Simulation summary

Q: What does r²SCAN give for tetragonal lanthanum vanadate?
A: The hole effective mass mh* in the (001) plane is 2.1 m_e and the hole effective mass along c is 3.5 m_e.

Q: What does r²SCAN+rVV10 give for C₁₈H₁₈O₅ (C2, no. 5)?
A: The effective hole mass parallel to b is 1.9 m_e and the mh* (∥ a) is 8.2 m_e.

Task: estimate the r²SCAN result for cesium metaphosphate (P2₁/c, no. 14).
Answer: effective hole mass parallel to b 12 m_e and hole mass 22° off [101] 22 m_e

Q: What does r²SCAN+rVV10 give for Cu₃Te₂O₆Br₂ (C2/m, no. 12)?
A: The effective hole mass parallel to b is 1.0 m_e, the hole mass 9° off [101̄] is 3.7 m_e and the m*h (∥ [101]) is 11 m_e.

Task: estimate the r²SCAN result for In4Sn3O12 (P1).
Answer: mh* (12° from b) 14 m_e, hole eff. mass (4° from bc-plane normal) 21 m_e and m* of holes at 5° from the c-axis 30 m_e

Q: What does r²SCAN give for manganese thiogallate (I4̄2m, no. 121)?
A: The hole effective mass mh* in the (001) plane is 0.75 m_e and the hole effective mass along c is 1.8 m_e.

Q: What does r²SCAN give for PaK₆O₆ (R3̄, no. 148)?
A: The hole effective mass mh* in the (001) plane is 31 m_e and the hole effective mass along c is 26 m_e.

Q: What does r²SCAN+rVV10 give for Tl3At2Br (Immm)?
A: The effective hole mass parallel to b is 0.29 m_e, the mh* (∥ a) is 0.50 m_e and the hole effective mass along c is 0.51 m_e.

Task: estimate the r²SCAN+rVV10 result for TaCu₃Te₃Se (R3m, no. 160).
Answer: hole effective mass mh* in the (001) plane 0.39 m_e and hole effective mass along c 0.76 m_e

Q: What does r²SCAN give for V₂TiAg₂S₆ (C2/m, no. 12)?
A: The mh* (∥ a) is 1.4 m_e and the effective hole mass parallel to b is 2.2 m_e.

Task: estimate the r²SCAN result for NpYb₆O₁₂ (R3̄, no. 148).
Answer: hole effective mass mh* in the (001) plane 9.7 m_e and hole effective mass along c 10 m_e

Q: What does r²SCAN+rVV10 give for C10H6F4I2N2S (P-1)?
A: The hole mass 17° off [111̄] is 3.3 m_e, the hole mass 23° off [11̄1̄] is 7.5 m_e and the hole mass 18° off [111] is 8.4 m_e.

Q: What does r²SCAN+rVV10 give for Au₂SrSiS₄ (I222, no. 23)?
A: The hole effective mass along c is 0.30 m_e, the effective hole mass parallel to b is 0.43 m_e and the mh* (∥ a) is 1.6 m_e.

Task: estimate the r²SCAN+U result for Ta₂CoMg₂O₈ (C2/c, no. 15).
Answer: m* of holes at 2° from the c-axis 4.3 m_e and effective hole mass parallel to b 4.8 m_e

Task: estimate the r²SCAN+U result for FeZnP₂O₇ (P2₁/c, no. 14).
Answer: mh* (∥ a) 37 m_e

Q: What does r²SCAN give for NbYCa₂O₆ (Pc, no. 7)?
A: The hole effective mass mh* normal to the (001) plane is 4.5 m_e, the effective hole mass parallel to b is 9.7 m_e and the mh* (∥ a) is 11 m_e.

Q: What does r²SCAN give for Ag₃SF (P2₁/c, no. 14)?
A: The effective hole mass along a direction tilted 9° from the normal to the a–b plane is 0.56 m_e, the effective hole mass parallel to b is 1.3 m_e and the hole band mass in a direction inclined at 9° to [100] is 2.8 m_e.

Task: estimate the r²SCAN+rVV10 result for CeP2Se6 (P42/m).
Answer: hole effective mass mh* in the (001) plane 5.2 m_e and hole effective mass along c 1.2 m_e

Q: What does r²SCAN give for UK₂O₂S₂ (C2/m, no. 12)?
A: The m* of holes at 4° from the c-axis is 2.8 m_e, the effective hole mass parallel to b is 7.0 m_e and the hole eff. mass (4° from bc-plane normal) is 13 m_e.

Q: What does r²SCAN+U give for CoNaF₆ (R3̄m, no. 166)?
A: The hole effective mass mh* in the (001) plane is 3.1 m_e and the hole effective mass along c is 10 m_e.

Q: What does r²SCAN give for YCaNaH₆ (P6̄, no. 174)?
A: The hole effective mass mh* in the (001) plane is 2.0 m_e and the hole effective mass along c is 1.4 m_e.

Q: What does r²SCAN+U give for MnSr₂O₄ (P2₁/c, no. 14)?
A: The hole band mass in a direction inclined at 10° to [100] is 16 m_e, the effective hole mass along a direction tilted 10° from the normal to the a–b plane is 19 m_e and the effective hole mass parallel to b is 23 m_e.

Task: estimate the r²SCAN result for ZnH₂P₂O₇ (C2/c, no. 15).
Answer: effective hole mass parallel to b 4.5 m_e, hole band mass in a direction inclined at 13° to [100] 6.6 m_e and effective hole mass along a direction tilted 13° from the normal to the a–b plane 15 m_e

Task: estimate the r²SCAN+U result for Na2NiAlF7 (Imma).
Answer: mh* (∥ a) 1.9 m_e

Task: estimate the r²SCAN+U result for orthorhombic WO2 (Pnma).
Answer: mh* (∥ a) 1.0 m_e, effective hole mass parallel to b 1.2 m_e and hole effective mass along c 7.2 m_e

Q: What does r²SCAN give for Pu₄RbO₁₂ (C2/m, no. 12)?
A: The m* of holes at 13° from the c-axis is 2.3 m_e, the effective hole mass parallel to b is 4.4 m_e and the hole eff. mass (13° from bc-plane normal) is 7.6 m_e.

Task: estimate the r²SCAN result for IrBi₂LiO₆ (P2₁/c, no. 14).
Answer: effective hole mass along a direction tilted 14° from the normal to the a–b plane 1.6 m_e, effective hole mass parallel to b 1.9 m_e and hole band mass in a direction inclined at 14° to [100] 2.0 m_e

Task: estimate the r²SCAN+rVV10 result for K₈As₂Se (Immm, no. 71).
Answer: mh* (∥ a) 2.9 m_e, hole effective mass along c 5.3 m_e and effective hole mass parallel to b 6.6 m_e

Q: What does r²SCAN+rVV10 give for Er₅CsS₈ (C2/m, no. 12)?
A: The effective hole mass parallel to b is 0.94 m_e, the hole effective mass along a* is 1.0 m_e and the hole effective mass along c is 3.3 m_e.

Task: estimate the r²SCAN result for PtNi₃Tl₂S₆ (P3̄m1, no. 164).
Answer: hole effective mass mh* in the (001) plane 1.1 m_e and hole effective mass along c 0.78 m_e

Task: estimate the r²SCAN+rVV10 result for C₃₈H₃₂Cl₄Si₂ (P1̄, no. 2).
Answer: mh* (15° from b) 0.81 m_e and hole eff. mass (21° from bc-plane normal) 5.8 m_e

Task: estimate the r²SCAN+rVV10 result for C₁₃H₁₅ClN₂O₆ (P2₁, no. 4).
Answer: effective hole mass parallel to b 46 m_e